Simulation summary

β-Ga₂O₃, complex formed by gallium-site iron and gallium-site calcium, charge -1, spin 5/2, on the Ga site with 6 O at a mean 2.00 Å and the Ga site with 6 O at a mean 2.00 Å, about C1 symmetry, nucleus: O with 2 Ga at 1.82 to 1.92 Å and 1 Fe at 1.98 Å, 1.98 Å from the atom with the most spin by r2SCAN on HSE06 geometries (remark: in a test radical the isotropic part was over 25% off the all-electron value) => a_iso(¹⁷O) -15.5 MHz, anisotropic ¹⁷O hyperfine coupling constant b (A∥ = a + 2b) -2.61 MHz
GaAs (F-43m), P on As's site at the Ga core of the 30° Shockley partial, Burgers vector 1/6⟨112⟩, line along ⟨110⟩, glide plane (111), core structure: glide set, with its core atoms paired along the line, one defect per 16.0 Å of line by r²SCAN => shortest interatomic distance to P at the core in charge state 0 2.35 angstrom, Loewdin partial charge of the phosphorus atom at the dislocation core, for overall defect charge 0 -0.07 e, lowest-energy site to core center distance (q = 0) 3.1 angstrom, excess Voronoi volume of its most stable site in the clean dislocation core, for charge state 0 -0.4 %